Formula	Space group	Case	Method	Remark	Result	expt.
CaCl2-type CaBr2	Pnnm	-	GLLB-SC	-	electron effective mass 0.36 m0	-
Co2PtPd2Si5	P4mm	-	PBEsol	-	lattice parameter a 2.879 Å; lattice constant c 15.11 Å; ρ_calc 8.834 g/cc; average nearest-neighbour interatomic distance 2.488 Å	-
CdSnO₂	P4mm, #99	-	LDA	-	ΔEf -1.22 eV atom⁻¹	-
Ga4SeS3	P3m1	-	PBE+D3(BJ)	-	calculated electronic band gap 1.39 eV	-
Cu2ZnSnSe4	I-42m	+2.4% biaxial strain in the (001) plane	r2SCAN	-	lattice parameter a 5.827 Å; lattice constant c 11.08 Å; ρ_calc 5.536 g/cc; average nearest-neighbour interatomic distance 2.454 Å; shortest bond length from Zn to its first coordination sphere 2.493 Å; largest Zn–ligand distance in the first coordination shell 2.493 Å	unstrained Cu2ZnSnSe4 (stannite, I-42m): a = 5.681, c = 11.34 Å (300 K), density = 5.67 g/cm³ (298 K)
RhCu3	Cmmm	-1.5% biaxial strain in the (001) plane	PBEsol	without LO-TO splitting	ω_max(Γ) 291 cm^-1	-
CaMgF₄	Cmmm, #65	+1.2% uniaxial strain along [100]	LDA	-	ΔE vs. the undeformed cell 0.625 meV/atom; longitudinal stress in uniaxial tension (+) or compression (−) 1.712 GPa	-
Na2CdSiO4	C2221	-	HSE06@PBE	-	calculated electronic band gap 4.08 eV	-
Ba₂AlTaO₆	Fm3̄m, #225	-	PBEsol	doubtful	harmonic average of the effective mass of holes over crystal directions 1.129 m0	-
RhCo₄Ni₂	R3m, #160	-1.5% biaxial strain in the (0001) plane	PBE	-	perpendicular strain ε⊥ along the (0001) normal 0.861 %	-
NaFeAsO₄	Pnma, #62	-	SevenNet-0 (machine-learned potential)	not the ground state; without LO-TO splitting	ω_max(Γ) 787 cm^-1	-
Cd₃SSe₂	P3̄m1, #164	-	PBE	-	ΔEf -0.49 eV atom⁻¹	-